{"compound": "zinc blende AlP", "system": "tin replacing aluminum, charge +1, no free-carrier scattering, 1e20 defects/cm³", "method": "HSE06 (partly with r2SCAN force constants) + T-matrix and Boltzmann transport", "remark": "the same calculation in r2SCAN missed its lab check on dopants that give free carriers; the defect's scattering is probably a little low", "mean phonon-defect scattering rate from the force-constant change alone (1 THz) [ns⁻¹]": 0.0057, "mean phonon-defect scattering rate from the force-constant change alone (1.5 THz) [ns⁻¹]": 0.044, "mean phonon-defect scattering rate from the force-constant change alone (2 THz) [ns⁻¹]": 0.18, "mean phonon-defect scattering rate from the force-constant change alone (3 THz) [ns⁻¹]": 1.3, "mean phonon-defect scattering rate from the force-constant change alone (4 THz) [ns⁻¹]": 8.8, "mean phonon-defect scattering rate from the force-constant change alone (6 THz) [ns⁻¹]": 4.2}
{"compound": "Rh(111) surface reaction CF3COCHCOCF3(ad) → CF₃C(O)CC(CF₃)O(ad) + H(ad)", "system": "hfac: hexafluoroacetylacetonate", "method": "harmonic transition-state theory on r2SCAN+rVV10//rev-vdW-DF2", "remark": "the same calculation in rev-vdW-DF2 missed its lab check on barriers; the slab's lower magnetic state isn't used", "log10 of the forward rate constant in s⁻¹ (200 °C)": 5.3, "log10 of the forward rate constant in s⁻¹ (300 °C)": 6.8, "log10 of the forward rate constant in s⁻¹ (400 °C)": 7.8, "log10 of the backward rate constant in s⁻¹ (300 °C, per site at unit coverages)": 7.5}
{"compound": "Al3Ni", "space_group": "Pnma", "system": "interstitial Al", "method": "DFT-PBEsol", "remark": "the same calculation in r2SCAN missed its lab check on diffusion in compounds; its lowest form is Al on Ni's site plus Ni interstitial", "migration barrier (along c) [eV]": 0.72, "activation energy of diffusion, formation plus migration (along c, stoichiometric crystal at 300 °C) [eV]": 2.73, "migration barrier counted from the lowest metastable state on its path (along c) [eV]": 0.32}
{"compound": "amorphous Ga-Zn oxide (Ga:Zn = 1:2)", "system": "O atom (bonded to 1 Ga and 3 Zn; 3.70 Å from the defect) at interstitial H (charge -1; as H on metal; nearest metals Zn at 1.6 Å, Zn at 1.8 Å, Ga at 2.8 Å, Ga at 2.9 Å and Ga at 3.1 Å)", "method": "HSE06 on r2SCAN geometries", "remark": "such values missed their lab check; a learned potential made the glass; usually not the lowest form at this charge", "quadrupole coupling C_Q of ¹⁷O [MHz]": -4.02}
{"compound": "reactant complex of the gas-phase protolysis Cu(acac)2 + N2H4 → Cu(NH2NH)(acac) + Hacac", "system": "doublet; Hacac: acetylacetone (enol), acac: acetylacetonate", "method": "r2SCAN-D4//ωB97X-D3(BJ)", "remark": "not checked against measurements", "enthalpy at 298 K relative to the separated reactants [kJ/mol]": -43.6}
{"compound": "Ru", "space_group": "P6₃/mmc", "system": "diffusion of interstitial hydrogen, no tunneling, in the fastest direction, along [001], under 1 bar of H2, as if the solution stayed dilute and no compound formed", "method": "PBEsol + harmonic transition-state theory on rescaled r2SCAN geometries and vibrations", "remark": "the same calculation in r2SCAN missed its lab check on activation energies", "log10 of the permeability in atoms/(m s) (100 °C)": 9.2, "log10 of the permeability in atoms/(m s) (400 °C)": 13.6, "log10 of the permeability in atoms/(m s) (800 °C)": 15.7}
{"compound": "amorphous MoO₃ with 4.1 OH/nm² (model of the native oxide on Mo)", "system": "reaction Hf(NMe2)4 → Hf(NMe2)3* + NMe2* (Hf(NMe2)4 = tetrakis(dimethylamido)hafnium) at a full inhibitor layer of (dimethylamino)trimethylsilane (bound by SiMe3(NMe2) + H* → SiC3H9* + C2H7N; 2.7 per nm²), less one molecule per cell,, 1.46 nm² cell", "method": "rev-vdW-DF2//r2SCAN+rVV10", "remark": "not checked against measurements; from a constrained structure, not a true saddle; one patch of a glass that a learned potential made", "transition-state energy (relative to the separated reactants) [eV]": -0.02, "activation barrier (from the adsorbed state) [eV]": 1.14, "shift of the transition-state energy by the inhibitor (inhibited less uninhibited surface, each at its best site) [eV]": 1.05}
{"compound": "gas-phase reaction BiCl2(NEtMe) → BiCl2 + NEtMe", "method": "a collision-limit estimate on r2SCAN-D4//PBE0-D3(BJ)", "remark": "not checked against measurements", "log10 of an upper bound on the high-pressure rate constant in s⁻¹ (200 °C)": 1.0, "log10 of an upper bound on the high-pressure rate constant in s⁻¹ (300 °C)": 4.2, "log10 of an upper bound on the high-pressure rate constant in s⁻¹ (400 °C)": 6.5}
{"compound": "dissociative electron attachment to gas-phase CF₃OH yielding CF₂OH⁻ + F", "system": "parent molecule: trifluoromethanol", "method": "ωB97M-V//ωB97X-D3(BJ)", "remark": "not checked against measurements", "thermochemical threshold energy at 0 K [eV]": 4.10}
{"compound": "Si2 Ta1", "space_group": "P6₂22", "system": "atomic site-swapping disorder, long-range order parameter 0.76, where 1 is ordered and 0 random", "method": "DFT-PBEsol", "density of states at the Fermi level [states/(eV atom)]": 0.35, "energy above the perfect crystal [eV/atom]": 0.238}
{"compound": "reaction Pt(MeCp)* → Pt* + (MeCp)* on Si-terminated PtSi(011) (axes b < a < c)", "method": "RPBE//rev-vdW-DF2", "remark": "this method puts whole depositions too far uphill", "reaction energy (each species adsorbed separately) [eV]": 0.35}
{"compound": "monoclinic HfO₂", "system": "palladium replacing hafnium, in its lowest form at each charge", "method": "DFT-HSE06", "remark": "not checked against measurements", "relaxation volume (charge -2, Fermi level at the valence band top) [Å³]": 5.4, "relaxation volume (charge -2, Fermi level at the conduction band bottom) [Å³]": 5.2, "slope of the formation energy with tensile biaxial strain in the (001) plane (charge -2, Fermi level at the valence band top) [meV/%]": -209, "slope of the formation energy with tensile strain under uniaxial stress along [100] (charge -2, Fermi level at the valence band top) [meV/%]": -81}